When SiH2CH3 adsorbed on a Co/Si-terminated CoSi(100) slab already carrying 1.3 iPr-amd per nm² (1.56 nm² cell, iPr-amd: N,N'-diisopropylacetamidinate) is calculated with rev-vdW-DF2, the d(Si_ads–Co_surf), shortest is 2.28 Å, the shortest bond from adsorbate Si to surface Si is 2.76 Å, the d(H_ads–Co_surf), shortest is 1.57 Å, the carbon–hydrogen bond length in the adsorbate is 1.10 Å, the carbon–silicon bond length in the adsorbate is 1.91 Å and the length of the longest Si-H bond within the adsorbed species is 1.76 Å.